* a-In-Ga-O (cation ratio In:Ga = 1:5), Ga atom (neighbours O at 1.86, 1.88 and 1.92 Å; H at 1.54 Å; nearest metal Ga at 3.16 Å; 1.54 Å from the defect) at an O vacancy holding one H (charge -1; as H on metal; the missing O was bonded to 1 In and 2 Ga; nearest metals Ga at 1.7 Å, In at 1.9 Å, Ga at 2.1 Å, Ga at 3.1 Å and Ga at 3.6 Å): DFT (r2SCAN) (remark: such values missed their lab check; a learned potential made the glass; metals trap two of the electrons, and in HSE06 such forms are almost never as stable as charge +1) ⁷¹Ga C_Q -23.3 MHz, asymmetry parameter η of the electric field gradient tensor 0.52